With HSE06@PBE, we obtain for Sn2GaNbO6 (P4/mmm) a calculated band gap E_g of 2.35 eV. With r²SCAN, we obtain for BeAu (Pm-3m) (remark: without LO-TO splitting) a maximum zone-center phonon frequency (no LO-TO splitting) of 273 1/cm.